one Sr atom on free-standing monolayer 1H-MoSe2 with one Se vacancy in the upper face, where it lands from above by r2SCAN+rVV10 (remark: this method missed its lab check) => height above the mid-plane of the sheet 2.72 angstrom